First-principles data

Compound; Space group; Case; Functional; Result
AuB3; P-6m2; same cell size and shape as IrB3; GGA-PBEsol; "density of states within about 0.2 eV of the Fermi level 0.057 states/eV per atom; Drude plasma energy (mean over directions) 4.284 eV; Drude plasma energy (in the basal plane) 4.071 eV; Drude plasma energy (along c) 4.680 eV; resistivity times mean free path, ρλ (mean over directions) 27.77 10⁻¹⁶ Ω m²; resistivity times mean free path, ρλ (in the basal plane) 30.77 10⁻¹⁶ Ω m²"
PbSi3C3Sn; Pm; under biaxial strain of -1% in the (001) plane; HSE06 hybrid DFT; "density of states within about 0.2 eV of the Fermi level 0.236 states/eV per atom; energy relative to the unstrained cell 2.881 meV/atom; mean in-plane stress, positive in tension -2.887 GPa"